Simulation summary

DFT-PBE predicts that a trigonal GST124(101̄1) slab (thickness t = 11.2 Å) has an average nearest-neighbour interatomic distance of 2.883 Å, a slab thickness between the outermost nuclei of 11.52 Å and a shortest interatomic distance d_min of 2.726 Å.

DFT-PBEsol predicts that the (11-20) surface of Pb2SSe (space group R-3m) (4.2 Å film) has an average nearest-neighbour interatomic distance of 2.724 Å, a slab thickness between the outermost nuclei of 1.995 Å and a shortest interatomic distance d_min of 2.693 Å.